Calculated properties

Crystal  Symmetry  Case  Functional  Remark  Result
Mo1 N2 Nb1  P-6m2, hexagonal  neutral point defect v(Nb), calculated in a cell of 36 atoms  DFT-PBE  doubtful  density of states within about 0.4 eV of the Fermi level 0.460 states/eV per atom
C1 Hf1 N3 Zr3  R3m, rhombohedral  -  DFT-PBEsol  -  density of states within about 0.4 eV of the Fermi level 0.289 states/eV per atom
S2 Se2 Ti1 V1  -  2D form  DFT-PBEsol  -  density of states within about 0.4 eV of the Fermi level 0.517 states/eV per atom; spin polarisation near the Fermi level 18.60 %; largest spin moment on one atom 0.436 μB
Ir1 O2  P4_2/mnm, tetragonal  point defect Sb(Ir), 1 out of 8  DFT-PBE  -  density of states within about 0.4 eV of the Fermi level 0.446 states/eV per atom
Cu1 In1 Se2  R3m, rhombohedral  point defect I(Se) (next to 1 Cu and 3 In), 7.14% I substitution  DFT-PBE  -  density of states within about 0.4 eV of the Fermi level 0.231 states/eV per atom
KBi2  I41/amd  Sr substituting for K, under +3.6% of biaxial strain in the (001) plane, 25% Sr  DFT-PBEsol  doubtful  density of states within about 0.4 eV of the Fermi level 0.451 states/eV per atom
C1 I1 Y1  C2/m, monoclinic  neutral point defect v(Y), calculated in a cell of 24 atoms  PBE+D3(BJ)  -  density of states within about 0.4 eV of the Fermi level 0.216 states/eV per atom
Mn1 Te1  P-3m1, trigonal  neutral point defect v(Te), calculated in a cell of 36 atoms  DFT-PBEsol  -  density of states within about 0.4 eV of the Fermi level 0.522 states/eV per atom; net spin moment of the cell 0.088 μB; largest spin moment on one atom 3.832 μB
C3 Ge1 Si4  P-43m, cubic  neutral point defect Si(C), calculated in a cell of 32 atoms  DFT-PBE  doubtful  density of states within about 0.4 eV of the Fermi level 0.114 states/eV per atom
C15 ZrMo2  -  neutral point defect Mo(Zr), calculated in a cell of 24 atoms  DFT-PBEsol  -  density of states within about 0.4 eV of the Fermi level 0.695 states/eV per atom
Al7 Cu1  P2/m, monoclinic  -  DFT-r2SCAN  -  density of states within about 0.4 eV of the Fermi level 0.362 states/eV per atom
Hf1 Mo1 N2  P-6m2, hexagonal  point defect C(N), 5.56% C substitution  DFT-PBE  -  density of states within about 0.4 eV of the Fermi level 0.557 states/eV per atom
N3 Nb1 Ta2  P-6, hexagonal  neutral point defect v(N), calculated in a cell of 36 atoms  DFT-PBEsol  -  density of states within about 0.4 eV of the Fermi level 0.199 states/eV per atom
Pt1 Sn1 Te4  P2/m, monoclinic  -  rev-vdW-DF2  -  density of states within about 0.4 eV of the Fermi level 0.421 states/eV per atom
Ir1 Pt1 Si4 Ti2  Pm, monoclinic  point defect Sc(Ti) (site 2 of 2), 12.5% Sc substitution  DFT-PBE  -  density of states within about 0.4 eV of the Fermi level 0.490 states/eV per atom
Mo4GaSe4S4  Cm  neutral S vacancy (site 3 of 3), 26-atom cell  DFT-PBEsol  doubtful  density of states within about 0.4 eV of the Fermi level 0.368 states/eV per atom; spin polarisation near the Fermi level -6.38 %